DFT results

Mn6ZnGe (manganese zinc germanide) [No. 123], same cell size and shape as Mn6SnGe | PBE | computed electronic band gap: 0.00 eV
wurtzite AlN [P63mc], +2.4% shear strain between [0001] and [1-100] | RPBE+D4 | computed electronic band gap: 4.34 eV; vs measured: unstrained AlN (wurtzite, P63mc): band gap 6.2 eV (300 K, direct)
rutile FeF2 [No. 136] | PBEsol+U | computed electronic band gap: 2.85 eV
InAl3B4N8 [No. 25], same cell size and shape as GaAl3B4N8 | LDA | computed electronic band gap: 1.01 eV